DFT results

## Co3NiSi8 in Pmmm
revPBE results
density of states N(E) averaged over approximately EF ± 0.4 eV: 0.262 states/eV per atom